Relaxed structures from a DFT study of (1,3-cyclohexadiene)(methylcyclopentadienyl)iridium adsorbed on bare Cu(111)

They can include metastable forms and reference structures, such as a clean host or a free molecule. Learned potentials proposed many of the starting structures, and made any amorphous part.

A slab (C12Cu108H15Ir), relaxed in r2SCAN+rVV10 with the first 54 atoms held:
136
Lattice="13.0813 0 0 -6.5407 11.3288 0 0 0 30" pbc="T T F"
Cu 2.907 0 5
Cu 7.267 0 5
Cu 11.628 0 5
Cu 0.727 1.259 5
Cu 5.087 1.259 5
Cu 9.448 1.259 5
Cu -1.454 2.518 5
Cu 2.907 2.518 5
Cu 7.267 2.518 5
Cu 0.727 3.776 5
Cu 5.087 3.776 5
Cu 9.448 3.776 5
Cu -1.454 5.035 5
Cu 2.907 5.035 5
Cu 7.267 5.035 5
Cu -3.634 6.294 5
Cu 0.727 6.294 5
Cu 5.087 6.294 5
Cu -1.454 7.553 5
Cu 2.907 7.553 5
Cu 7.267 7.553 5
Cu -3.634 8.811 5
Cu 0.727 8.811 5
Cu 5.087 8.811 5
Cu -5.814 10.07 5
Cu -1.454 10.07 5
Cu 2.907 10.07 5
Cu 1.454 0 7.056
Cu 5.814 0 7.056
Cu 10.174 0 7.056
Cu -0.727 1.259 7.056
Cu 3.634 1.259 7.056
Cu 7.994 1.259 7.056
Cu 1.454 2.518 7.056
Cu 5.814 2.518 7.056
Cu 10.174 2.518 7.056
Cu -0.727 3.776 7.056
Cu 3.634 3.776 7.056
Cu 7.994 3.776 7.056
Cu -2.907 5.035 7.056
Cu 1.454 5.035 7.056
Cu 5.814 5.035 7.056
Cu -0.727 6.294 7.056
Cu 3.634 6.294 7.056
Cu 7.994 6.294 7.056
Cu -2.907 7.553 7.056
Cu 1.454 7.553 7.056
Cu 5.814 7.553 7.056
Cu -5.087 8.811 7.056
Cu -0.727 8.811 7.056
Cu 3.634 8.811 7.056
Cu -2.907 10.07 7.056
Cu 1.454 10.07 7.056
Cu 5.814 10.07 7.056
Cu 2.175 1.237 9.088
Cu 10.891 1.245 9.095
Cu 0.001 2.502 9.088
Cu 4.361 2.503 9.094
Cu 8.694 2.512 9.117
Cu 2.163 3.772 9.07
Cu 10.896 3.761 9.088
Cu -0.016 5.033 9.086
Cu 4.364 5.005 9.118
Cu 8.702 5.028 9.092
Cu -2.198 6.279 9.096
Cu 2.175 6.279 9.097
Cu 6.527 6.278 9.096
Cu -0.016 7.539 9.087
Cu 4.356 7.532 9.101
Cu 8.71 7.546 9.1
Cu -2.191 8.799 9.095
Cu 2.172 8.792 9.088
Cu 6.538 8.796 9.098
Cu -4.357 10.071 9.118
Cu -0.004 10.071 9.13
Cu 4.361 10.052 9.089
Cu -2.188 11.317 9.096
Cu 2.166 11.313 9.113
Cu 6.54 11.309 9.09
Cu 6.565 1.239 9.15
Cu 6.529 3.738 9.163
Cu 0.695 1.236 11.114
Cu 5.104 1.216 11.097
Cu 9.471 1.252 11.102
Cu 2.822 2.543 11.063
Cu 11.626 2.51 11.127
Cu 0.677 3.782 11.1
Cu 9.462 3.809 11.097
Cu -1.468 5.035 11.142
Cu 2.885 5.029 11.131
Cu 7.25 5.043 11.134
Cu 0.711 6.272 11.137
Cu 5.076 6.259 11.143
Cu 9.431 6.297 11.144
Cu -1.471 7.536 11.131
Cu 2.903 7.519 11.143
Cu 7.255 7.541 11.144
Cu 0.723 8.746 11.115
Cu -3.654 8.804 11.146
Cu 5.09 8.779 11.141
Cu -1.491 10.044 11.131
Cu 2.934 10.009 11.1
Cu 7.261 10.056 11.137
Cu 5.086 11.303 11.13
Cu 2.906 0.017 11.239
Cu 0.75 11.237 11.24
Cu 7.275 2.526 11.298
Cu 5.03 3.714 11.26
Ir 3.911 1.794 13.16
C 8.179 1.638 13.292
H 9.181 2.06 13.279
C 7.882 0.217 13.407
H 2.093 10.764 13.455
C 7.013 2.349 13.563
H 1.716 3.638 13.561
H 1.151 1.134 13.678
H -1.558 9.933 13.686
C 6.557 0.066 13.786
H 6.962 3.41 13.771
C 5.939 1.396 13.918
C 2.337 2.934 14.105
H 0.038 9.27 14.07
C 2.025 1.55 14.171
C -0.622 10.125 14.222
H 3.98 4.269 14.484
C 3.601 3.274 14.703
H -3.61 11.006 14.722
C 3.029 0.754 14.829
H 5.644 1.545 14.959
H -0.877 10.183 15.287
C 3.905 2.737 16.085
C 3.564 1.239 16.161
H 4.956 2.916 16.328
H 4.441 0.651 16.444
H 3.33 3.31 16.821
H 2.814 1.044 16.936

A slab (C12Cu108H15Ir), relaxed in r2SCAN+rVV10 with the first 54 atoms held:
136
Lattice="13.0813 0 0 -6.5407 11.3288 0 0 0 30" pbc="T T F"
Cu 2.907 0 5
Cu 7.267 0 5
Cu 11.628 0 5
Cu 0.727 1.259 5
Cu 5.087 1.259 5
Cu 9.448 1.259 5
Cu -1.454 2.518 5
Cu 2.907 2.518 5
Cu 7.267 2.518 5
Cu 0.727 3.776 5
Cu 5.087 3.776 5
Cu 9.448 3.776 5
Cu -1.454 5.035 5
Cu 2.907 5.035 5
Cu 7.267 5.035 5
Cu -3.634 6.294 5
Cu 0.727 6.294 5
Cu 5.087 6.294 5
Cu -1.454 7.553 5
Cu 2.907 7.553 5
Cu 7.267 7.553 5
Cu -3.634 8.811 5
Cu 0.727 8.811 5
Cu 5.087 8.811 5
Cu -5.814 10.07 5
Cu -1.454 10.07 5
Cu 2.907 10.07 5
Cu 1.454 0 7.056
Cu 5.814 0 7.056
Cu 10.174 0 7.056
Cu -0.727 1.259 7.056
Cu 3.634 1.259 7.056
Cu 7.994 1.259 7.056
Cu 1.454 2.518 7.056
Cu 5.814 2.518 7.056
Cu 10.174 2.518 7.056
Cu -0.727 3.776 7.056
Cu 3.634 3.776 7.056
Cu 7.994 3.776 7.056
Cu -2.907 5.035 7.056
Cu 1.454 5.035 7.056
Cu 5.814 5.035 7.056
Cu -0.727 6.294 7.056
Cu 3.634 6.294 7.056
Cu 7.994 6.294 7.056
Cu -2.907 7.553 7.056
Cu 1.454 7.553 7.056
Cu 5.814 7.553 7.056
Cu -5.087 8.811 7.056
Cu -0.727 8.811 7.056
Cu 3.634 8.811 7.056
Cu -2.907 10.07 7.056
Cu 1.454 10.07 7.056
Cu 5.814 10.07 7.056
Cu 8.727 0.005 9.128
Cu 2.188 1.242 9.07
Cu 6.544 1.243 9.091
Cu 10.877 1.244 9.142
Cu -0.012 2.51 9.09
Cu 4.356 2.507 9.089
Cu 2.161 3.76 9.116
Cu 6.54 3.757 9.099
Cu 10.873 3.765 9.116
Cu 0 5.008 9.111
Cu 4.348 5.024 9.098
Cu 8.716 5.017 9.111
Cu -2.185 6.278 9.097
Cu 2.172 6.278 9.1
Cu 6.524 6.289 9.087
Cu -0.006 7.529 9.1
Cu 4.348 7.545 9.1
Cu 8.705 7.544 9.088
Cu -2.191 8.794 9.096
Cu 2.174 8.799 9.094
Cu 6.526 8.804 9.095
Cu -0.006 10.041 9.086
Cu -4.375 10.059 9.094
Cu 4.359 10.071 9.116
Cu -2.174 11.309 9.08
Cu 6.52 11.319 9.092
Cu 8.739 2.504 9.16
Cu 0.794 1.222 11.059
Cu 5.069 1.23 11.123
Cu 2.922 2.5 11.122
Cu 7.225 2.489 11.119
Cu 11.603 2.538 11.117
Cu 5.065 3.764 11.134
Cu -1.447 5.044 11.126
Cu 2.885 5.009 11.143
Cu 7.217 5.055 11.099
Cu -3.647 6.329 11.114
Cu 0.724 6.263 11.145
Cu 5.061 6.286 11.14
Cu -1.459 7.54 11.137
Cu 2.894 7.527 11.143
Cu 7.247 7.551 11.136
Cu -3.646 8.803 11.139
Cu 0.72 8.775 11.139
Cu 5.075 8.799 11.142
Cu -1.46 10.037 11.139
Cu 2.902 10.025 11.13
Cu 7.255 10.051 11.127
Cu -3.604 11.294 11.098
Cu 0.691 11.267 11.1
Cu 11.638 0.003 11.239
Cu 0.7 3.721 11.245
Cu 9.415 3.84 11.23
Cu 9.423 1.216 11.3
Ir -0.426 1.643 13.166
H 7.411 1.91 13.236
C 8.45 2.235 13.278
C 8.881 3.617 13.425
H 8.211 4.47 13.458
H -4.963 10.912 13.519
C 9.532 1.407 13.571
H 2.365 2.018 13.716
H -1.178 4.935 13.722
H 9.472 0.345 13.769
C 10.204 3.63 13.838
C 10.681 2.246 13.957
C 1.016 0.324 14.082
C 1.456 1.672 14.197
H -2.694 5.74 14.158
C -2.114 4.824 14.281
H 5.79 10.467 14.396
C 12.801 0.084 14.655
H 0.734 3.598 14.826
C 0.535 2.531 14.89
H 10.979 2.046 14.987
H -1.839 4.724 15.337
C 12.53 0.595 16.054
C -0.052 2.043 16.198
H 11.462 0.521 16.274
H -0.862 2.708 16.512
H 6.487 11.261 16.771
H 0.713 2.12 16.979

A slab (C12Cu108H15Ir), relaxed in rev-vdW-DF2 with the first 54 atoms held:
136
Lattice="13.2553 0 0 -6.6277 11.4794 0 0 0 30.399" pbc="T T F"
Cu 2.946 0 5.066
Cu 7.364 0 5.066
Cu 11.783 0 5.066
Cu 0.737 1.276 5.066
Cu 5.155 1.276 5.066
Cu 9.574 1.276 5.066
Cu -1.473 2.551 5.066
Cu 2.946 2.551 5.066
Cu 7.364 2.551 5.066
Cu 0.737 3.826 5.066
Cu 5.155 3.826 5.066
Cu 9.574 3.826 5.066
Cu -1.473 5.102 5.066
Cu 2.946 5.102 5.066
Cu 7.364 5.102 5.066
Cu -3.682 6.378 5.066
Cu 0.737 6.378 5.066
Cu 5.155 6.378 5.066
Cu -1.473 7.654 5.066
Cu 2.946 7.654 5.066
Cu 7.364 7.654 5.066
Cu -3.682 8.928 5.066
Cu 0.737 8.928 5.066
Cu 5.155 8.928 5.066
Cu -5.891 10.204 5.066
Cu -1.473 10.204 5.066
Cu 2.946 10.204 5.066
Cu 1.473 0 7.15
Cu 5.891 0 7.15
Cu 10.309 0 7.15
Cu -0.737 1.276 7.15
Cu 3.682 1.276 7.15
Cu 8.1 1.276 7.15
Cu 1.473 2.551 7.15
Cu 5.891 2.551 7.15
Cu 10.309 2.551 7.15
Cu -0.737 3.826 7.15
Cu 3.682 3.826 7.15
Cu 8.1 3.826 7.15
Cu -2.946 5.102 7.15
Cu 1.473 5.102 7.15
Cu 5.891 5.102 7.15
Cu -0.737 6.378 7.15
Cu 3.682 6.378 7.15
Cu 8.1 6.378 7.15
Cu -2.946 7.654 7.15
Cu 1.473 7.654 7.15
Cu 5.891 7.654 7.15
Cu -5.155 8.928 7.15
Cu -0.737 8.928 7.15
Cu 3.682 8.928 7.15
Cu -2.946 10.204 7.15
Cu 1.473 10.204 7.15
Cu 5.891 10.204 7.15
Cu 2.203 1.25 9.208
Cu 11.037 1.258 9.207
Cu -0.002 2.533 9.205
Cu 4.417 2.533 9.216
Cu 8.803 2.542 9.235
Cu 2.19 3.819 9.187
Cu 11.038 3.808 9.207
Cu -0.019 5.098 9.204
Cu 4.421 5.066 9.238
Cu 8.815 5.092 9.212
Cu -2.229 6.36 9.216
Cu 2.203 6.359 9.215
Cu 6.612 6.358 9.216
Cu -0.018 7.637 9.207
Cu 4.412 7.629 9.221
Cu 8.824 7.644 9.22
Cu -2.223 8.914 9.213
Cu 2.199 8.905 9.207
Cu 6.623 8.91 9.218
Cu -4.416 10.204 9.241
Cu -0.006 10.203 9.248
Cu 4.417 10.182 9.208
Cu -2.219 11.467 9.217
Cu 2.19 11.459 9.229
Cu 6.625 11.455 9.208
Cu 6.649 1.254 9.273
Cu 6.612 3.784 9.286
Cu 9.595 1.258 11.23
Cu 2.852 2.573 11.207
Cu 0.679 3.828 11.244
Cu 9.582 3.849 11.245
Cu 2.968 10.139 11.248
Cu 0.699 1.247 11.258
Cu 5.172 1.223 11.253
Cu 11.774 2.536 11.277
Cu -1.494 5.096 11.29
Cu 2.92 5.092 11.276
Cu 7.342 5.103 11.284
Cu 5.139 6.335 11.293
Cu 0.716 6.351 11.286
Cu 9.552 6.374 11.294
Cu -1.494 7.633 11.28
Cu 2.938 7.615 11.292
Cu 7.348 7.636 11.294
Cu -3.705 8.918 11.296
Cu 0.729 8.863 11.265
Cu 5.154 8.891 11.29
Cu -1.512 10.171 11.272
Cu 7.356 10.187 11.288
Cu 5.149 11.447 11.28
Cu 2.947 0.021 11.406
Cu 5.091 3.753 11.423
Cu 0.756 11.388 11.39
Cu 7.368 2.553 11.454
Ir 3.981 1.875 13.326
C 8.244 1.693 13.509
H 9.252 2.116 13.481
C 7.944 0.268 13.615
H 1.795 3.767 13.708
H 2.072 10.96 13.657
C 7.075 2.406 13.771
H 1.194 1.259 13.859
H -1.601 10.131 13.896
C 6.613 0.115 13.988
H 7.019 3.476 13.968
C 5.994 1.452 14.117
C 2.081 1.671 14.347
C 2.412 3.055 14.262
H 0.007 9.46 14.276
C -0.655 10.323 14.431
H 4.082 4.382 14.622
C 3.683 3.389 14.858
H -3.662 11.265 14.934
C 3.074 0.872 15.025
H 5.699 1.599 15.167
H -0.904 10.381 15.506
C 3.984 2.868 16.25
C 3.61 1.375 16.354
H 5.048 3.029 16.487
H 4.478 0.77 16.661
H 3.423 3.473 16.984
H 2.843 1.212 17.132

A slab (C12Cu108H15Ir), relaxed in vdW-DF2 with the first 54 atoms held:
136
Lattice="13.7917 0 0 -6.8958 11.9439 0 0 0 31.629" pbc="T T F"
Cu 3.065 0 5.271
Cu 7.662 0 5.271
Cu 12.259 0 5.271
Cu 0.766 1.327 5.271
Cu 5.363 1.327 5.271
Cu 9.961 1.327 5.271
Cu -1.533 2.655 5.271
Cu 3.065 2.655 5.271
Cu 7.662 2.655 5.271
Cu 0.767 3.981 5.271
Cu 5.363 3.981 5.271
Cu 9.961 3.981 5.271
Cu -1.533 5.308 5.271
Cu 3.065 5.308 5.271
Cu 7.662 5.308 5.271
Cu -3.831 6.636 5.271
Cu 0.766 6.636 5.271
Cu 5.363 6.636 5.271
Cu -1.533 7.963 5.271
Cu 3.065 7.963 5.271
Cu 7.662 7.963 5.271
Cu -3.831 9.289 5.271
Cu 0.767 9.289 5.271
Cu 5.363 9.289 5.271
Cu -6.13 10.617 5.271
Cu -1.533 10.617 5.271
Cu 3.065 10.617 5.271
Cu 1.533 0 7.439
Cu 6.13 0 7.439
Cu 10.726 0 7.439
Cu -0.766 1.327 7.439
Cu 3.831 1.327 7.439
Cu 8.428 1.327 7.439
Cu 1.533 2.655 7.439
Cu 6.13 2.655 7.439
Cu 10.726 2.655 7.439
Cu -0.766 3.981 7.439
Cu 3.831 3.981 7.439
Cu 8.428 3.981 7.439
Cu -3.065 5.308 7.439
Cu 1.533 5.308 7.439
Cu 6.13 5.308 7.439
Cu -0.767 6.636 7.439
Cu 3.831 6.636 7.439
Cu 8.428 6.636 7.439
Cu -3.065 7.963 7.439
Cu 1.533 7.963 7.439
Cu 6.13 7.963 7.439
Cu -5.363 9.289 7.439
Cu -0.767 9.289 7.439
Cu 3.831 9.289 7.439
Cu -3.065 10.617 7.439
Cu 1.533 10.617 7.439
Cu 6.13 10.617 7.439
Cu 2.297 1.299 9.589
Cu 6.88 1.302 9.646
Cu 11.485 1.302 9.566
Cu -0.009 2.633 9.569
Cu 4.59 2.622 9.607
Cu 9.157 2.634 9.596
Cu 2.289 3.948 9.583
Cu 6.869 3.944 9.628
Cu 11.477 3.957 9.578
Cu -0.021 5.297 9.573
Cu 4.59 5.268 9.604
Cu 9.17 5.29 9.583
Cu -2.322 6.612 9.587
Cu 2.285 6.607 9.586
Cu 6.876 6.61 9.587
Cu -0.021 7.939 9.581
Cu 4.583 7.931 9.59
Cu 9.177 7.946 9.59
Cu -2.318 9.27 9.586
Cu 2.282 9.259 9.58
Cu 6.883 9.26 9.585
Cu -4.596 10.615 9.614
Cu -0.02 10.6 9.602
Cu 4.585 10.586 9.578
Cu -2.313 11.931 9.605
Cu 2.273 11.914 9.585
Cu 6.887 11.906 9.569
Cu 0.708 1.282 11.674
Cu 9.981 1.285 11.675
Cu 12.237 2.623 11.738
Cu 2.996 2.655 11.745
Cu 0.705 3.969 11.7
Cu 9.957 3.972 11.715
Cu 3.03 5.29 11.742
Cu 7.632 5.292 11.744
Cu -1.56 7.929 11.745
Cu 0.748 9.229 11.734
Cu 5.347 9.241 11.75
Cu -1.571 10.572 11.741
Cu 3.066 10.553 11.723
Cu 7.64 10.578 11.737
Cu 5.345 11.895 11.74
Cu 5.371 1.269 11.812
Cu 7.661 2.65 11.815
Cu 5.304 3.918 11.839
Cu -1.563 5.285 11.75
Cu 0.736 6.6 11.751
Cu 5.338 6.585 11.755
Cu 9.932 6.612 11.754
Cu 3.043 7.92 11.753
Cu 7.636 7.929 11.755
Cu -3.862 9.26 11.758
Cu 0.78 11.864 11.774
Cu -3.836 11.928 11.884
Ir 4.003 1.684 13.995
H 1.144 0.856 14.306
H 9.193 2.504 14.309
H 1.562 3.385 14.314
C 8.261 1.974 14.448
C 8.128 0.522 14.531
H 2.054 11.766 14.466
H -1.441 10.491 14.577
C 7.035 2.542 14.707
H 6.825 3.598 14.797
C 6.827 0.201 14.857
C 1.957 1.3 14.865
C 2.185 2.7 14.874
C 6.043 1.465 14.979
H 0.183 10.017 15.093
C -0.592 10.779 15.206
H -3.946 11.394 15.406
H 3.699 4.137 15.452
C 2.967 0.524 15.563
C 3.373 3.11 15.593
H 5.65 1.558 15.99
H -0.944 10.753 16.245
C 3.371 0.982 16.967
C 3.597 2.522 16.988
H 4.272 0.45 17.283
H 4.603 2.766 17.339
H 2.582 0.692 17.672
H 2.905 3.007 17.688
